DFT results

| Crystal | Symmetry | Theory | V/N [A^3/atom] |
|---|---|---|---|
| rhombohedral In3Al4P4Bi3 | No. 160 | PET-OMat-S (machine-learned potential) | 27.2 |
| tetragonal TlAgCs2Cl2F4 | No. 139 | r²SCANh | 23.4 |
| orthorhombic SnNi4Y | No. 65 | hybrid DFT (HSE06) | 15.0 |
| monoclinic InCuCd2Se4 | No. 8 | HSE12s | 27.0 |